isolated neutral Rb–Au atom pair, lowest electronic state found, head-on collision, vs. center-of-mass energy
functional: scalar-relativistic MP2
remark: not checked against measurements
distance of closest approach (at 1000 eV): 0.713 Å
distance of closest approach (at 3000 eV): 0.520 Å

aqueous-phase H₃PO₄ attack cleaving the Ge–N linkage of the Ge(OH)₃-NHGe(OH)₃ cluster representing an oxidized germanium nitride surface, 3 extra explicit H2O, [etchant] = 1 M, associative pathway
functional: ωB97M-V/SMD//B3LYP-D4
remark: this method missed its lab check
Gibbs energy barrier at 25 °C (largest rise from the reactants or any minimum reached first): 15.5 kJ/mol
log10 of the Eyring rate per bond in s⁻¹ (25 °C, 1 mol/L of etchant): 10.1

clean Ru(0001) surface, reaction C6H9* + H2O → hexyne + OH* at a full inhibitor layer of 3-hexyne (bound by hexyne → C6H9* + ½ H2; 3.2 per nm²), at a gas pressure of 10 Pa, in a 1.57 nm² simulation cell
functional: transition-state theory on r2SCAN+rVV10
remark: this method missed its lab check on layers' densities and losses
Arrhenius activation energy of desorption of the gaseous product (250 °C): 2.74 eV
log10 of the prefactor of desorption of the gaseous product in s⁻¹ (250 °C): 19.9
log10 of the rate constant of desorption of the gaseous product in s⁻¹ (250 °C): -6.5

the aqueous oxidation of the Ge-Ge bond of GeH3-GeH3 (a cluster model of germanium) by H2O2, 3 further explicit waters, etchant at 1 mol/L, one-step oxidation
functional: B3LYP-D4/C-PCM
remark: this method missed its lab check; B3LYP-D4 and ωB97M-V disagree, so the saddle may be misplaced; ωB97M-V's barriers for Ge and SiGe are far above those from measured etch rates
Gibbs energy rise at 25 °C (between the two points that set ωB97M-V's barrier): 148.8 kJ/mol

otherwise H-terminated 4H-SiC(112̄0), reaction SiF4(g) → SiF3* + F* (dissociative adsorption; SiF3 goes to the C atom and F to the Si atom) at two bonded surface atoms (bare Si and bare C), 1.07 nm² surface cell
functional: HSE06-D3(BJ)//r2SCAN+rVV10
remark: r2SCAN+rVV10 missed its lab check on barriers
activation barrier (from the adsorbed state): 0.14 eV
transition-state energy (relative to the separated reactants): -0.25 eV
reverse barrier: 2.61 eV
overall barrier (largest rise from any state to a later one): 0.14 eV

the aqueous reaction Si(OH)3(NHBH2) + H3PO4 → BH2(NH2) + Si(OH)3(OP(O)(OH)2), undissociated molecules at 1 mol/L in pure water, no explicit solvent
functional: DLPNO-CCSD(T)/CBS//B3LYP-D4 plus ωB97M-V/SMD solvation
remark: checked against only a few measurements
Gibbs energy of reaction at 25 °C: -50.2 kJ/mol

amorphous TiO2 with 4.1 OH per nm², tricarbonyl(trimethylenemethane)ruthenium adsorbed, 1.46 nm² cell
functional: r2SCAN+rVV10
remark: one patch of a glass that a learned potential made
change in the cell's dipole moment on adsorption (positive if its positive end points outward): -0.06 e Å
zero-point correction to the adsorption energy: 0.02 eV
harmonic entropy of adsorption (250 °C, 1 bar): -177 J/(mol K)

pre-reactive complex for the protonolysis reaction BCl₃ + HCOOH → BCl₂OCHO + HCl in the gas phase, spin multiplicity 1
functional: ωB97M-V//ωB97X-D3(BJ)
remark: not checked against measurements
enthalpy at 298 K relative to the separated reactants: -42.2 kJ/mol